Computed values

## NpSi2 (I41/amd), no spin
r²SCAN results
formation energy: 0.03 eV/atom

## Li2GeC3Br4 (P-3m1)
r²SCAN+rVV10 results
density: 3.36 g/cm³
energy above competing phases: 40 meV/atom
cohesive energy: 4.46 eV/atom
states at Fermi level: 0.01 per eV per atom